Simulation summary

At the r2SCAN level, GeLuPd (space group P-62m) shows a K0 of 123 GPa.